Calculated properties

Calculations on the reaction O-Ge(OMe)3* + H2O → O-Ge(OH)(OMe)2* + MeOH (co-reactant's ligand exchange; following O-H* + Ge(OMe)4 → O-Ge(OMe)3* + MeOH; the grafted Ge is bonded to one O of the surface) on α-cristobalite SiO$_{2}$(101) at a hydroxyl coverage of 4.9 nm⁻² (one OH per silanol Si) (simulation cell of area 1.63 nm²) with r2SCAN+rVV10 yield a pre-reaction HOMO level of the slab relative to E$_{vac}$ of -7.39 eV, a lowest unoccupied eigenvalue of the slab prior to the step (E$_{vac}$ = 0) of -1.45 eV, an energy of the slab's highest occupied state with respect to vacuum after reaction and desorption of any gaseous byproduct of -7.13 eV and a vacuum-aligned lowest empty level of the slab after reaction and purge of any gaseous product of -1.40 eV.
Calculations on the reaction N-Zr(NEtMe)3* + NH3 + NH3 → N-Zr(NH2)(NEtMe)2* + HNEtMe + NH3 (co-reactant's ligand exchange; following N-H* + Zr(NEtMe)4 → N-Zr(NEtMe)3* + HNEtMe; the grafted Zr is bonded to one NH and one NH2 of the surface) on (0001) face of β-Si$_{3}$N$_{4}$ bearing 6.0 NH$_{2}$ and 6.0 NH per 100 Å² (simulation cell of area 1.50 nm²) with r2SCAN+rVV10 yield an energy of the slab's highest occupied state with respect to vacuum after reaction and desorption of any gaseous byproduct of -4.27 eV, a vacuum-aligned lowest empty level of the slab after reaction and purge of any gaseous product of -0.63 eV and an outward dipole moment change Δμ per cell after the reaction step, relative to the surface before it, excluding any gas-phase product of 0.41 e Å.